DFT results

Formula; Space group; Theory; Bulk modulus K [GPa]; observed
Ni₂Mn₈N₉; Cmmm; r²SCAN; 202; -
AlTi₄N₃; P6₃/mmc; r²SCAN; 213; bulk modulus 216 GPa (MAX phase)